Compound, Symmetry, System, Theory, Remark, Result
Cu, Fm-3m, "Mo-F pair (Mo on Cu's site and F on Cu's site), 108-site supercell", RPBE on rescaled r²SCAN geometries, the same calculation in r2SCAN missed its lab check on indium's pairs in Cu and Ag, "binding energy (most stable structure identified, positive for attraction and negative for repulsion) 0.197 eV"
hexagonal AlN, "P63mc, No. 186", "(10-10) cleavage through a layer of substitutional B on Al sites, hexagonal wurtzite, boron sheet concentration 1.62 atoms per nm² or 1 for every 4 primitive 2D cells, uncharged cell, split between atomic planes spaced 1.79 Å, each surface exposing both Al and N", PBEsol on rescaled r²SCAN geometries, not checked against measurements; may depend on the slab's thickness, "change in relaxed work of separation per B atom (bulk-to-surface segregation energy, negative if embrittling) -2.18 eV; relative change in relaxed work of separation with respect to the pure crystal -12.0 %; relaxed work of separation W_sep (both surfaces combined) 4.13 J m-2"
gas-phase dissociative ionization e⁻ + InMe2(tBu) → InMe2⁺ + tBu + 2 e⁻, -, -, ωB97M-V//ωB97X-D3(BJ), not checked against measurements, "E_th (thermochemical, 0 K) 8.02 eV"
α-cristobalite SiO2(101) slab with 4.9 single Si–OH groups per square nanometer of surface, -, "reaction O-H* + GeCl4 → O-GeCl3* + HCl (first ligand exchange), periodic cell with a 1.63 nm² cross section", HSE06-D3(BJ)//r²SCAN+rVV10, r2SCAN+rVV10 missed its lab check on barriers; a higher saddle may lie on the way, "activation energy E_a measured from the adsorbed state 0.82 eV; ΔE‡ relative to separated reactants 0.31 eV; E_a,rev (from adsorbed products) 0.83 eV; overall activation energy (maximum energy increase from any state to any later state, including desorption) 0.82 eV"
amorphous In-Ga-Zn oxide (In:Ga:Zn = 5:1:6), -, "In atom (bonded to 5 O; 3.25 Å from the defect) at an O vacancy (charge 0; the missing O was bonded to 2 In and 2 Zn; nearest metals Zn at 1.7 Å, In at 1.8 Å, In at 2.0 Å, Zn at 2.4 Å and Zn at 3.1 Å)", r2SCAN, not checked against measurements; a learned potential made the glass; with the core hole its sign may differ, initial-state contribution to the In 1s binding energy shift from the average over In atoms in the defect-free film 0.54 eV; initial-state In 1s core-level binding energy shift relative to the same atom in the defect-free structure 0.03 eV
an isolated pair of neutral Kr and Nb atoms, -, lowest electronic state found, scalar-relativistic r²SCAN, -, splitting between the two lowest-energy electron configurations found (R = 2.8 Å) 0.40 eV
amorphous indium gallium zinc oxide with an atomic ratio of In:Ga:Zn = 1:3:2, -, "O atom (bonded to 2 Ga and 1 Zn at 1.84 to 2.00 Å), quenched sample no. 3, free of defects", HSE06 on r²SCAN geometries, such values missed their lab check; a learned potential made the glass, ¹⁷O NMR quadrupolar coupling parameter C_Q 4.75 MHz
the reaction SiCl* → Cl* + Si* on Ni/Si-terminated NiSi(111), -, -, rev-vdW-DF2, this method missed its lab check, "E_TS − E_IS, with the adsorbed reactant as initial state 0.65 eV"
pristine C54 TiSi2(001), -, "Si atom (in H7NSi3; bonded to 3 H and N, and to Ti of the surface) of reacted trisilylamine (split into H8NSi3 (on Si and Ti) and H (on Si and Ti)), surface coverage 0.64 nm⁻²", RPBE ΔSCF on r²SCAN+rVV10 geometries, "not checked against measurements; the thin slab distorts; the surface is metastable, as it has a lower form; other products may be lower", "ΔE_B(Si 2p3/2) relative to Si bound to 3 H and N in gaseous SiH3(NSi2H6), after adding the work function Φ of the adsorbate-free surface -2.17 eV"
"unsaturated bond on a Ge atom bonded to three other Ge atoms, close to the interface of HfO2 on Ge(001)", -, "0.7 Å into the Ge from interface 2, the lower (001) face of Ge against HfO2, total charge +1, reaction: Ge-H + H on an anion → bare Ge + H2", HISS, "one path at one site in one model; the end was held apart, and is no minimum; the H2 is bound to the site; not checked against measurements", relative energy of the final state (zero = isolated neutral dangling bond + H2 gas + hole at E_V of Ge) 0.06 eV
wurtzite GaN with Zn on 16.7% of the cation sites and Zr on 16.7% of the cation sites, -, "stress-free, one quasi-random Ga32Zn8Zr8N48 cell, lowest unconstrained path found for polarization reversal in 48 formula units", HSE06 on r²SCAN+rVV10 geometries, not checked against measurements, barrier height for polarization switching 77.1 meV per formula unit
the reaction SiCl2CH2CHCH2* → CH2CHCH2* + SiCl2* on Si-terminated CoSi2(111), -, -, rev-vdW-DF2, -, "breaking C-Si bond distance at the TS 2.71 Å; rigid-slab imaginary frequency at the first-order saddle point, given as a positive number 139 cm-1; transition-state net Bader charge of the adsorbate -0.43 e; zero-point energy contribution to the forward activation barrier -0.01 eV"
isolated neutral Mg–Pt atom pair, -, "zero of energy at infinitely separated atoms, lowest electronic state obtained", scalar-relativistic CCSD(T), not checked against measurements, energy relative to the separated atoms at R = 0.6 Å 764.0 eV; energy relative to the separated atoms at R = 0.7 Å 451.3 eV; energy relative to the separated atoms at R = 0.8 Å 278.0 eV
amorphous form of AlF3, -, "reaction AlI* + F* + HI(g) → AlI2* + HF(g) at a top Al atom (originally bonded to 5 F), lateral cell area of 1.39 nm²", r²SCAN+rVV10, not checked against measurements; one site of one small amorphous model, ΔE_rxn for the ligand-uptake step 0.70 eV
the aqueous cleavage of the Ga-N bond of Ga(OH)2(H2O)-NHGa(OH)2(H2O) (a cluster model of GaN) by Cl⁻, -, "3 further explicit waters, etchant at 1 mol/L, a path on which the metal first binds the new group", r²SCAN-D4/SMD//B3LYP-D4, "this method missed its lab check; the change with temperature is unreliable; the metal has fewer neighbors than in many solids, so may react far more easily than its film; the metal may hold too few waters; ωB97M-V's barriers on metals are below measured ones; forms with a further bridge, which can be much lower, were left out", log10 of the pseudo-first-order Eyring rate constant per bond in s⁻¹ at 80 °C and 1 mol/L etchant 5.0
the gas-phase ion-pair formation e⁻ + BCl(OEt) → B(OEt)⁺ + Cl⁻ + e⁻, -, -, PBE0-D3(BJ)//ωB97X-D3(BJ), not checked against measurements, "E_th (thermochemical, 0 K) 8.50 eV"